Calculated properties

rev-vdW-DF2 predicts that OH adsorbed on Mo(110) with an Cl precoverage of 5.3 nm⁻² (slab area 1.12 × 10⁻¹⁴ cm² per cell) has a shortest O-Mo distance (adsorbate O, surface Mo) of 2.12 angstrom and a d_O–H of the adsorbed species of 0.98 angstrom.